DFT results

Compound & Symmetry & Theory & Result \\
\hline
N3 Ni1 Ti6 & P2$_1$/m, monoclinic & r²SCAN & unscreened plasma energy of free electrons 2.28 eV; least unscreened plasma energy over polarisations 1.56 eV; lowest plasmon 14.74 eV; sunlight absorbed by an opaque piece 44 %; daylight through a 10 nm film 25 %; width of hyperbolic range 0.00 eV \\
TaVPt6 & P4/mmm & r²SCAN & absorption of a small sphere in water (400 to 700 nm) 7.1 μm²/μm³; absorption of a small sphere in water (700 to 1350 nm) 3.0 μm²/μm³ \\
F2 Fe2 Li3 O8 P2 & P$\bar{1}$, triclinic & HSE06 & theoretical least direct gap 1.27 eV \\
Sc5SeS5 & C2/m & r²SCAN & mean Bader charge (Sc) 1.72 e; mean Bader charge (Se) -1.49 e; mean Bader charge (S) -1.42 e \\